| Crystal | Symmetry | Case | Theory | Remark | Result |
|---|---|---|---|---|---|
| amorphous ZrO2 sandwiched between TiN(001) electrodes | - | model's 16 O atoms bonded to three Zr and one Ti in the amorphous ZrO2 in a stack | PBEsol on r2SCAN geometries | atoms' shifts narrowly missed their lab check; one small model of the interface; the stack has a lower, rebuilt form; the shift's zero is unsure by a few tenths of an eV | average initial-state O 1s chemical shift referenced to the mean peak position in amorphous ZrO2 between 3 and 5.5 Å from the metal 0.39 eV; lowest O 1s binding energy shift without final-state screening, with zero at the mean line in amorphous ZrO2 at a distance of 3 to 5.5 Å from the metal 0.12 eV; maximum initial-state O 1s core-level shift relative to the mean line in amorphous ZrO2 3 to 5.5 Å from the metal 0.67 eV |
| amorphous InGaZnO4 | - | O atom (bonded to 2 In and 2 Zn; 2.78 Å from the defect) at interstitial H (charge -1; as H on metal; nearest metals In at 2.1 Å, In at 2.1 Å, Zn at 2.7 Å, Ga at 2.7 Å and In at 2.7 Å) | LAK on r2SCAN geometries | such values missed their lab check; a learned potential made the glass; usually not the lowest form at this charge; the sign means little, as η is near 1 | ¹⁷O quadrupolar coupling constant C_Q -1.38 MHz |
| bare Si(100) p(2×2) surface with tilted dimers | - | surface Si atom (bonded to 3 Si, and to C of the adsorbate; 0.4 Å below the adsorbate-free surface's top heavy atom) beside intact adsorbed acetone, adsorbed at a surface density of 0.85 × 10¹⁴ per cm² | HSE06 ΔSCF on r2SCAN+rVV10 geometries | - | Si 2p3/2 XPS binding energy referred to the vacuum level of the surface before adsorption and calibrated to a single measured peak 104.26 eV; binding energy offset of the silicon 2p3/2 photoemission peak from the substrate's own peak -0.03 eV |
| AlCl3(ads) on Mo(321) | - | - | optB88-vdW//rev-vdW-DF2 | the same calculation in rev-vdW-DF2 missed its lab check on binding energies; some starts fell apart, so it may be short-lived | adsorption Gibbs free energy ΔG_ads(T, p) at T = 200 °C and p = 10 Pa, harmonic approximation -2.16 eV; adsorption Gibbs free energy ΔG_ads(T, p) at T = 300 °C and p = 10 Pa, harmonic approximation -1.90 eV; adsorption Gibbs free energy ΔG_ads(T, p) at T = 400 °C and p = 10 Pa, harmonic approximation -1.65 eV |
| amorphous sp²-BN | - | one Ar atom, passing through a ring of 9 B and 9 N at one periodic cell's bottleneck, centred 2.13 Å from the nearest atom of the undisturbed structure, closest contact 2.53 Å between Ar of the gas and N of the glass | r2SCAN+rVV10 | not checked against measurements; the glass is a bond-switching model; bonds of the glass change | permeation barrier (highest point on the lowest-barrier path through the glass, relative to the free gas) 1.52 eV; ZPE correction to the activation energy of permeation 0.03 eV |
| dissociation of RuFCl into RuCl and F in the gas phase | - | - | B2GP-PLYP-D3(BJ)//ωB97X-D3(BJ) | not checked against measurements | bond dissociation energy at 0 K 4.83 eV |
| gaseous HfF3(NHMe2) | - | name: (dimethylamine)trifluorohafnium | ωB97M-V//ωB97X-D3(BJ) | not checked against measurements | EA (adiabatic) 0.52 eV |
| inverse spinel dizinc stannate | No. 91 | Ca substituting for Sn (Ca_Sn) | DD-RSH-CAM | - | shortest Ca–O bond length, q = -1 2.19 Å; displacement of Ca from the lattice site in charge state -1 0.05 Å; shortest Ca–O bond length, q = -2 2.21 Å; displacement of Ca from the lattice site in charge state -2 0.07 Å |
| surface step CH3C(C)C(CH2)O* + O* → CH3C(C)C(CH)O* + OH* on the (0001) face of ruthenium | - | - | RPBE//rev-vdW-DF2 | - | activation barrier with respect to the separately adsorbed reactants 1.90 eV |
| first intermediate in the aqueous cleavage of the Si-N bond of SiF2-NH in the ring SiF2NH(SiH2NH)2 (a cluster model of silicon nitride) by HF with H3O⁺ | - | 3 further explicit waters, etchant at 1 mol/L, its parts already together, associative path; at this point: adduct | B3LYP-D4/C-PCM | - | r(Si–N_leaving) 1.756 Å |
| SiH3I* on Si-terminated Mo3Si(110) | - | - | optB88-vdW//rev-vdW-DF2 | the same calculation in rev-vdW-DF2 missed its lab check; some starts fell apart, so it may be short-lived | adsorption energy (negative values indicate binding) -1.58 eV; formation energy w.r.t. SiH4(g) + HI(g) + H2(g) -2.25 eV |
| nickel monoaluminide (NiAl) | No. 221 | F at an interstitial site (F_i) | RPBE + defect scattering theory | not checked against measurements | residual resistivity per atomic percent in the dilute limit 8.04 μΩ cm per at.% |
| the reaction CH2CNCH* → CH2CNC* + H* on Al-terminated RuAl(100) | - | - | RPBE//rev-vdW-DF2 | the program warned about an electronic state; the barrier may be far too high, as the path may not begin at the reactant's lowest pose | activation barrier relative to the adsorbed reactant 1.40 eV |
| amorphous In-Ga-O with In:Ga = 3:1 | - | O atom (neighbours In at 2.18 Å (which has 5 O), In at 2.26 Å (6 O), In at 2.27 Å (5 O), In at 2.31 Å (6 O)), sample 2, generated by quenching, no defect introduced, smeared by 1 eV, energy axis anchored to the peak position measured for ZnO | r2SCAN with half a core hole | not checked against measurements; a learned potential made the glass | X-ray absorption cross-section σ at O K-edge peak 1 of 3 1.15 Mb; absolute height of the 2nd of 3 peaks in the oxygen K-edge absorption spectrum 1.14 Mb; O K-edge absorption cross section at the 3rd of 3 peaks 0.41 Mb |
| gas-phase reaction Cu(acac)(C2Me2) → Cu(acac) + butyne | - | C2Me2: 2-butyne, acac: acetylacetonato, butyne: 2-butyne | ωB97M(2)//PBE0-D3(BJ) | this method missed its lab check | bond dissociation enthalpy at 298 K 171.5 kJ mol⁻¹ |
| Mg-Ti co-doped wurtzite AlN with 16.7% Mg and 16.7% Ti on the cation sites | - | (0001) film, in-plane biaxial strain -2%, a single quasi-random Al32Mg8Ti8N48 configuration | DFT (LDA) | not checked against measurements | longitudinal wave velocity along the c axis at constant electric displacement 9.72 km s⁻¹ |
| an N vacancy near the interface of Si3N4 on the polar faces of Al0.25Ga0.75N | - | 3.3 Å into the Al0.25Ga0.75N from interface 2, the N face, (000-1), of Al0.25Ga0.75N against Si3N4, at a site bonded to 1 Al + 3 Ga | DFT-HSE06 | one site in one model; a metastable level; not converged with the cell's size; this method missed its lab check; includes rebonding | optical (vertical) defect level for charge +3 → +2, referenced to the valence band edge of Al0.25Ga0.75N 2.11 eV; Franck-Condon relaxation energy in charge state +2 after the vertical transition from +3 1.03 eV; configuration coordinate displacement ΔQ for the +3/+2 transition 9.1 amu^½ Å |
| gas-phase reaction GaH(NMe2)2 → GaH(NMe2) + NMe2 | - | - | ωB97M-V//PBE0-D3(BJ) in PySCF | not checked against measurements | bond dissociation enthalpy at 298 K 315.6 kJ mol⁻¹ |
| bixbyite yttrium sesquioxide | - | missing O atom (v_O), total magnetic moment 1 μB for q = +1 and 0 μB for q = 0 | DFT-HSE06 | such barriers missed their lab check, and real ones can be far lower | classical barrier for electron capture at charge state +1 (configuration-coordinate diagram) 0.19 eV; Marcus electron-capture barrier, q = +1 0.16 eV |
| the gas-phase reaction InH2(nPr) → InH + C3H8 | - | - | transition-state theory on r2SCAN-D4//PBE0-D3(BJ) | not checked against measurements | log10 of the HPL rate constant k∞ in s⁻¹ at 200 °C -7.7; log10 of the HPL rate constant k∞ in s⁻¹ at 300 °C -4.1; log10 of the HPL rate constant k∞ in s⁻¹ at 400 °C -1.5 |
| the reaction cyclo[CCHCHCHCH]* → cyclo[CCCHCHCH]* + H* on Al/Sc-terminated Al3Sc(111) | - | - | optB88-vdW//rev-vdW-DF2 | the same calculation in rev-vdW-DF2 missed its lab check | activation barrier relative to the adsorbed reactant 1.30 eV |
| monoclinic ZrO2 | P21/c | vacancy of O, on the O site with 4 Zr neighbours at a mean 2.21 Å, net spin 1 μB at charge +1 and 0 μB at charge 0, in a metastable form at charge +1 | DFT-HSE06 | - | configuration coordinate displacement ΔQ for the +1/0 transition 2.06 amu^½ Å; largest shift in atomic position between the relaxed +1 and 0 charge states 0.10 Å |
| SiH2Cl2* dissociation to SiH2Cl* + Cl* over Si-terminated HfSi(210) (lattice constants b < c < a) | - | - | rev-vdW-DF2 | this method missed its lab check; it probably has a faster way to split | activation barrier relative to the adsorbed reactant 0.19 eV; ETS − E(gas-phase reactant) -1.55 eV |
| a Si dangling bond (backed by three C) near the interface of SiO2 on 4H-SiC(11-20) | - | 0.8 Å into the 4H-SiC from interface 2 | DFT-HSE06 | one site in one model | integrated spin density in charge state +1 0.00 μB; Si–C bond length, the shortest bond of the Si atom, in charge state +1 1.79 Å; q_IAO(Si), charge state +1 1.18 e |